According to scalar-relativistic PBE0, the isolated neutral W–Pt diatomic system (lowest-lying state found, measured from the free-atom dissociation limit) (remark: not checked against measurements; lacks spin-orbit coupling, which matters here) has an interatomic potential at 1.8 Å of 1.562 eV, an interatomic potential at 2 Å of -2.370 eV and an interatomic potential at 2.2 Å of -3.433 eV. At the scalar-relativistic PBE0 level, an isolated pair of neutral Sc and Xe atoms (lowest electronic state found, relative to the separate atoms) (remark: not checked against measurements) shows an interatomic potential at 1.2 Å of 90.97 eV, an interatomic potential at 1.3 Å of 64.52 eV, an interatomic potential at 1.4 Å of 46.15 eV, an interatomic potential at 1.5 Å of 32.92 eV, an interatomic potential at 1.6 Å of 23.47 eV and an interatomic potential at 1.8 Å of 12.02 eV. According to scalar-relativistic r²SCAN, the isolated neutral Tc–Au diatomic system (lowest-lying state found, measured from the free-atom dissociation limit) (remark: not checked against measurements; r2SCAN's free Tc atom has a configuration that isn't the lowest in CCSD(T)) has an interatomic potential at 1.8 Å of 5.156 eV, an interatomic potential at 2 Å of 0.091 eV and an interatomic potential at 2.2 Å of -2.048 eV. At the scalar-relativistic MP2 level, the isolated neutral N–Tl diatomic system (lowest-lying state found, measured from the free-atom dissociation limit) (remark: not checked against measurements; lacks spin-orbit coupling, which matters here) shows an interatomic potential at 0.8 Å of 172.0 eV, an interatomic potential at 0.9 Å of 104.8 eV, an interatomic potential at 1 Å of 64.32 eV, an interatomic potential at 1.1 Å of 39.19 eV, an interatomic potential at 1.2 Å of 23.37 eV and an interatomic potential at 1.3 Å of 13.43 eV. According to scalar-relativistic CCSD(T), the isolated neutral N–Ta diatomic system (lowest-lying state found, measured from the free-atom dissociation limit) (remark: not checked against measurements; lacks spin-orbit coupling, which matters here) has an interatomic potential at 0.8 Å of 132.4 eV, an interatomic potential at 0.9 Å of 74.11 eV, an interatomic potential at 1 Å of 40.52 eV, an interatomic potential at 1.1 Å of 20.85 eV, an interatomic potential at 1.2 Å of 8.896 eV and an interatomic potential at 1.3 Å of 1.472 eV. According to scalar-relativistic ωB97M-V, the isolated neutral He–Pt diatomic system (lowest-lying state found, measured from the free-atom dissociation limit) (remark: not checked against measurements) has an interatomic potential at 0.1 Å of 9525.9 eV, an interatomic potential at 0.125 Å of 6492.6 eV, an interatomic potential at 0.15 Å of 4621.0 eV, an interatomic potential at 0.2 Å of 2554.6 eV, an interatomic potential at 0.25 Å of 1558.3 eV and an interatomic potential at 0.3 Å of 1023.2 eV. According to scalar-relativistic CCSD(T), the isolated neutral Al–Zr diatomic system (lowest-lying state found, measured from the free-atom dissociation limit) (remark: not checked against measurements; less sure, as one determinant describes the pair poorly) has an interatomic potential at 1.5 Å of 13.66 eV, an interatomic potential at 1.6 Å of 8.958 eV and an interatomic potential at 1.8 Å of 3.496 eV. According to scalar-relativistic PBE0, an isolated pair of neutral Nb and Cd atoms (lowest electronic state found, relative to the separate atoms) (remark: not checked against measurements) has an interatomic potential at 1.3 Å of 62.20 eV, an interatomic potential at 1.4 Å of 42.09 eV, an interatomic potential at 1.5 Å of 28.63 eV, an interatomic potential at 1.6 Å of 19.54 eV, an interatomic potential at 1.8 Å of 9.040 eV and an interatomic potential at 2 Å of 3.955 eV.